Compound	Symmetry	Theory	Result
RbHgIrF₆	#149	r²SCAN	energy above hull (E_hull) 52 meV atom⁻¹; cohesive energy E_c 3.45 eV atom⁻¹; density ρ 5.70 g/cm3; formation energy with SOC -1.940 eV atom⁻¹
Sr₃Pd₂Au₂Ge₄	#71	r²SCAN	N(E_F) including spin-orbit coupling 0.53 per eV per atom
HfTiO₄ (hafnium titanate)	#109	r²SCAN	elastic tensor component C11 453 GPa; elastic tensor component C12 27.2 GPa; elastic tensor component C13 155 GPa; elastic tensor component C33 505 GPa; elastic tensor component C44 113 GPa; elastic tensor component C66 39.9 GPa
SrNi2Rh	R-3m	r²SCAN	spectral reflectance R(λ) at 450 nm 53 %; spectral reflectance R(λ) at 550 nm 57 %; spectral reflectance R(λ) at 633 nm 59 %; spectral reflectance R(λ) at 650 nm 60 %
CdZnNi2F8	Cmmm	r2SCAN+U	maximum sphere-projected spin moment 1.75 μ_B
Ca₃InSb₂N	#71	r2SCAN+rVV10	nearest-neighbour bond length d(In–N) 2.30 angstrom; nearest-neighbour bond length d(Ca–N) 2.35 angstrom; nearest-neighbour bond length d(Ca–Sb) 3.20 angstrom
ZnMnSiO₅	#2	r2SCAN+U	electron band mass 6.20 m_0
TaVO₄	#65	r2SCAN+U	elastic tensor component C11 545 GPa; elastic tensor component C12 28.2 GPa; elastic tensor component C13 158 GPa; elastic tensor component C22 361 GPa; elastic tensor component C23 179 GPa; elastic tensor component C33 467 GPa
Sc₃ZrZn₂	#123	r²SCAN	number of 3d electrons per scandium atom in filled states 2.0; mean energy of the filled scandium 3d states measured from the Fermi level -1.30 eV; number of 4d electrons per zirconium atom in filled states 3.2; mean energy of the filled zirconium 4d states measured from the Fermi level -1.00 eV; number of 3d electrons per zinc atom in filled states 9.9; mean energy of the filled zinc 3d states measured from the Fermi level -7.21 eV
MgNiP₂O₇	#2	r2SCAN+U	bulk/shear modulus ratio 1.89; compressional wave velocity 7.55 km s⁻¹; transverse elastic wave velocity v_t 4.20 km s⁻¹; mean sound speed 4.68 km s⁻¹; θ_Debye 630 K; minimum lattice contribution to the thermal conductivity 1.8 W/(m K)
WO₃ (tungsten trioxide)	#62	r²SCAN	energy offset between the first and second valence bands 0.00 eV
Rb₂SiSe₂S	#12	r2SCAN+rVV10	DOS-weighted average of E − E_VBM over occupied S 3p states -2.83 eV